First-principles data

With HISS, we obtain for a (10-11)-oriented Ta3Mo4 surface (space group R-3m, No. 166) (11.4 Å film) (remark: doubtful: it includes the strain energy of another functional's geometry) a γ_surf of 3.67 J/m2.
With DFT (LDA), we obtain for the (010) surface of Mg2Zn3SSe4 (space group Cm) (8.1 Å film) (remark: doubtful: it includes the strain energy of another functional's geometry) a γ_surf of 0.54 J/m2.
Calculations on a (101)-oriented V8Mo surface (space group I4/mmm, No. 139) (11.3 Å film) with DFT-PBEsol yield a γ_surf of 2.90 J/m2.
With HISS, we obtain for a (100)-oriented Nb2MoGa2 surface (space group P4/mbm, No. 127) (13.5 Å film) (remark: doubtful: it includes the strain energy of another functional's geometry) a γ_surf of 2.90 J/m2.
With DFT-HSE06, we obtain for a (111)-oriented Cu3Zn surface (space group Pm-3m, No. 221) (4.2 Å film) (remark: doubtful: it includes the strain energy of another functional's geometry) a γ_surf of 1.13 J/m2.
Calculations on a (010)-oriented CrPt5 surface (space group Cmmm, No. 65) (17.5 Å film) with DFT-r2SCAN yield a γ_surf of 1.80 J/m2.
Calculations on a (001)-oriented Ti4PdS8 surface (space group I-4m2, No. 119) (9.9 Å film) with DFT-r2SCAN yield a γ_surf of 0.36 J/m2.
Calculations on a (001)-oriented TiCoP surface (space group Pnma, No. 62) (6.8 Å film) with DFT-r2SCAN yield a γ_surf of 2.79 J/m2.
Calculations on a (001)-oriented Ta2Mo2C3 surface (space group C2/m, No. 12) (5.2 Å film) with DFT-PBEsol yield a γ_surf of 2.52 J/m2.
With PET-MAD-S 1.6 (machine-learned potential), we obtain for the (110) surface of Ta4Mo5 (space group I4/mmm) (6.8 Å film) a γ_surf of 2.78 J/m2.
With DFT-PBEsol, we obtain for a (110)-oriented CuSbTe surface (space group Pnma, No. 62) (8.2 Å film) a γ_surf of 0.47 J/m2.
Calculations on the (001) surface of Hf8Al (space group I4/mmm) (8.5 Å film) with DFT-PBEsol yield a γ_surf of 1.87 J/m2.
Calculations on a (110)-oriented MgZnSe2 surface (space group Pna21, No. 33) (10.7 Å film) with PET-OMat-S (machine-learned potential) yield a γ_surf of 0.49 J/m2.
With DFT-PBEsol, we obtain for a (010)-oriented La2CuSi2 surface (space group C2/m, No. 12) (6.3 Å film) a γ_surf of 1.40 J/m2.
Calculations on the (001) surface of tetragonal YNbO4 (space group I41/a) (10.9 Å film) with MACE-MPA-0 (machine-learned potential) yield a γ_surf of 0.73 J/m2.
Calculations on a (11-20)-oriented Si3CGe2 surface (space group P3m1, No. 156) (7.3 Å film) with DFT-r2SCAN yield a γ_surf of 0.79 J/m2.
With WC, we obtain for the (001) surface of TiW2 (space group I4/mmm) (14.2 Å film) (remark: doubtful: it includes the strain energy of another functional's geometry) a γ_surf of 4.46 J/m2.
With PET-MAD-S 1.6 (machine-learned potential), we obtain for the (001) surface of In2Al (space group C2/c) (13.3 Å film) (remark: doubtful) a γ_surf of 0.50 J/m2.
With SevenNet-0 (machine-learned potential), we obtain for the (110) surface of V2MoMn (space group F-43m) (10.4 Å film) a γ_surf of 2.79 J/m2.
With MS-PBEl, we obtain for a (010)-oriented BaPbHgO2Br2 surface (space group Cm, No. 8) (10.3 Å film) (remark: doubtful: it includes the strain energy of another functional's geometry) a γ_surf of 0.23 J/m2.
With r2SCAN+D4, we obtain for a (100)-oriented LaAgOSe surface (space group P4/nmm, No. 129) (10.2 Å film) a γ_surf of 1.05 J/m2.
Calculations on a (100)-oriented LaCo2B2 surface (space group I4/mmm, No. 139) (7.1 Å film) with DFT-PBEsol yield a γ_surf of 2.44 J/m2.
Calculations on the (100) surface of YbCeSe3 (space group Cmcm) (4.0 Å film) with BEEF-vdW (remark: doubtful: it includes the strain energy of another functional's geometry) yield a γ_surf of 0.43 J/m2.
Calculations on a (010)-oriented HfW2RuO8 surface (space group Cmm2, No. 35) (6.9 Å film) with r2SCAN+rVV10 yield a γ_surf of 1.45 J/m2.
Calculations on the (100) surface of Lu2Cu2In (space group P4/mbm) (10.9 Å film) with DFT-HSE06 (remark: doubtful: it includes the strain energy of another functional's geometry) yield a γ_surf of 1.37 J/m2.
With MACE-MPA-0 (machine-learned potential), we obtain for a (11-20)-oriented Hf3NbAl2C2 surface (space group P3m1, No. 156) (6.4 Å film) a γ_surf of 2.06 J/m2.
Calculations on a (10-10)-oriented W5Mo3 surface (space group R32, No. 155) (10.2 Å film) with EAM (force field) yield a γ_surf of 2.50 J/m2.
Calculations on a (10-10)-oriented Mg6Pt2Ag surface (space group P-3m1, No. 164) (11.9 Å film) with HSE12 (remark: doubtful: it includes the strain energy of another functional's geometry) yield a γ_surf of 1.12 J/m2.
Calculations on a (100)-oriented Cd6S5Te surface (space group C2, No. 5) (18.9 Å film) with DFT-r2SCAN yield a γ_surf of 0.45 J/m2.
Calculations on a (001)-oriented Ir2In5 surface (space group C2/c, No. 15) (3.8 Å film) with DFT-HSE06 (remark: doubtful: it includes the strain energy of another functional's geometry) yield a γ_surf of 1.00 J/m2.
With PBEsol+U, we obtain for a (100)-oriented SrCaCr2O8 surface (space group I-4m2, No. 119) (3.7 Å film) (remark: doubtful: it includes the strain energy of another functional's geometry) a γ_surf of 0.35 J/m2.
Calculations on a (110)-oriented Mg4ZrZn5 surface (space group P4/mmm, No. 123) (4.5 Å film) with DFT-HSE06 (remark: doubtful: it includes the strain energy of another functional's geometry) yield a γ_surf of 0.90 J/m2.